Computed values

*SiFI₃ → *SiI₃ + *F on NbSi₂(101̄2) (Si-terminated) | r²SCAN+rVV10//rev-vdW-DF2 (remark: the same calculation in rev-vdW-DF2 missed its lab check; the path may rise further; only an estimate, as no saddle converged) | intrinsic activation energy of the surface step, from the adsorbed reactant 0.39 eV | apparent activation barrier, referenced to the gas-phase reactant -0.34 eV
the reaction BHOC(CH3)(CHC(CH3)(O))* → acac* + BH* on Ni(111), acac: acetylacetonate | RPBE//rev-vdW-DF2 | intrinsic activation energy of the surface step, from the adsorbed reactant 1.24 eV
dissociation of adsorbed Ta(CH₃O)₂(NH) to adsorbed Ta(CH₃O)(NH) and CH₃O on N-terminated ε-TaN(101̄1) | r²SCAN+rVV10//rev-vdW-DF2 (remark: the same calculation in rev-vdW-DF2 missed its lab check; an earlier saddle may be higher) | intrinsic activation energy of the surface step, from the adsorbed reactant 1.34 eV
the reaction cyclo[C(CH3)(Si)CHCHCHCH]* → (MeCp)* + Si* on Si-terminated PtSi(011) (axes b < a < c) | r²SCAN+rVV10//rev-vdW-DF2 (remark: the same calculation in rev-vdW-DF2 missed its lab check) | intrinsic activation energy of the surface step, from the adsorbed reactant 0.96 eV